First-principles data

crystal  space group  functional  remark  calculated Eg [eV]
InCoFeV  No. 216  PBEsol+DMFT  not the ground state  0.00